First-principles data

Q: What does HSE06 give for an aluminum-site vacancy (V_Al) in α-Al₂O₃ (space group #167) (charge -1, spin 1, about C1 symmetry, nucleus: O with 3 Al at 1.87 to 1.94 Å, with the most spin, mean of 2 alike)?
A: The principal ¹⁷O hyperfine value (smallest in size) is 35.1 MHz, the principal ¹⁷O hyperfine value (middle in size) is 35.3 MHz, the principal ¹⁷O hyperfine value (largest in size) is -149 MHz and the core-polarization part of the isotropic ¹⁷O hyperfine coupling is 51.4 MHz.

Task: estimate the harmonic transition-state theory on r2SCAN+rVV10//rev-vdW-DF2 result for the reaction CCHCHCHC* → CHCHC* + CHC* on Si-terminated NiSi2(111) (remark: the same calculation in rev-vdW-DF2 missed its lab check on barriers; the surface itself rearranges).
Answer: log10 of the forward rate constant in s⁻¹ (200 °C) 0.9, log10 of the forward rate constant in s⁻¹ (300 °C) 2.9 and log10 of the forward rate constant in s⁻¹ (400 °C) 4.4

Task: estimate the ωB97M-V//ωB97X-D3(BJ) result for gaseous CH3CHCH2CH3 (remark: not checked against measurements; the ion is at best metastable).
Answer: adiabatic electron affinity -0.18 eV

Q: What does RPBE//rev-vdW-DF2 give for Al(N(CH₃)₂)2(ad) + RhCl₃(ad) → Al(N(CH₃)₂)2Cl(ad) + RhCl₂(ad) on RhAl(110) (Al/Rh-terminated) (remark: this method puts whole depositions too far uphill)?
A: The reaction energy (each species adsorbed separately) is -1.20 eV.

Task: estimate the scalar-relativistic MP2 result for an isolated neutral Li–Ag atom pair (lowest-lying state found, measured from the free-atom dissociation limit) (remark: not checked against measurements).
Answer: interaction energy (0.1 Å apart) 9486.3 eV, interaction energy (0.125 Å apart) 6532.9 eV, interaction energy (0.15 Å apart) 4738.6 eV, interaction energy (0.2 Å apart) 2798.8 eV, interaction energy (0.25 Å apart) 1813.3 eV and interaction energy (0.3 Å apart) 1215.8 eV

Q: What does r2SCAN+rVV10 give for wurtzite AlN with Ca on 33.3% of the cation sites and Ta on 16.7% of the cation sites (stress-free, one quasi-random Al24Ca16Ta8N48 cell) (remark: not checked against measurements)?
A: The lattice constant a is 3.422 Å and the lattice constant c is 5.104 Å.

Task: estimate the optB88-vdW//rev-vdW-DF2 result for the reaction W(N(CH3)2)2* → W(N(CH3)2)* + N(CH3)2* on W(110) (remark: the same calculation in rev-vdW-DF2 missed its lab check).
Answer: activation barrier from the adsorbed reactant 1.29 eV

Task: estimate the PBE0-D3(BJ)/SMD//B3LYP-D4 result for the splitting of the silicon model compound SiH₂(OH)-SiH(SiH₃)₂ at the Si-Si bond by the OH⁻ anion in water (adduct-free direct pathway, 1 M etchant, 3 added explicit waters) (remark: this method missed its lab check; the change with temperature is unreliable).
Answer: log10 of the Eyring rate per bond in s⁻¹ (80 °C, 1 mol/L of etchant) 2.0

Task: estimate the ωB97M-V//ωB97X-D3(BJ) result for the gas-phase dissociation TeH(NEtMe)⁺ → Te(NEtMe)⁺ + H (remark: not checked against measurements; a ground state's spin is unsure; spin-contaminated; the ion is at best metastable).
Answer: dissociation energy at 0 K 2.51 eV

Task: estimate the rev-vdW-DF2 result for SiH4 adsorbed on Ni/Si-terminated NiSi(111) precovered with 1.9 (Cp) per nm² (1.54 nm² cell).
Answer: Si-H bond length within the adsorbate 1.49 Å

Task: estimate the LDA result for zinc blende GaN with Sc on 8.33% of the cation sites (stress-free, one quasi-random Ga44Sc4N48 cell) (remark: the same calculation in HSE06 missed its lab check).
Answer: calculated band gap (counting any defect levels) 2.2 eV

Task: estimate the B2GP-PLYP-D3(BJ)//ωB97X-D3(BJ) result for gaseous MoCp(allyl)⁻ (doublet, anion of: (allyl)(cyclopentadienyl)molybdenum) (remark: a ground state's spin is unsure).
Answer: electronic energy of the quartet relative to the doublet 0.38 eV